Simulation summary

Compound; Space group; Method; Average volume per atom [Å³ per atom]
BaAl4; No. 139; PET-OMAD-S (machine-learned potential); 22.9